B2 Nb3 (space group P4/mbm)
functional: r2SCAN meta-GGA
ρ_calc: 7.86 g/cc
decomposition energy ΔE_d (compound minus competing phases): -32 meV/atom
cohesive energy: 7.05 eV per atom
N(E_F): 0.27 per eV per atom
lab value: density 7.99 g/cm³ (D5a, tetragonal, calculated from lattice constants, X-ray)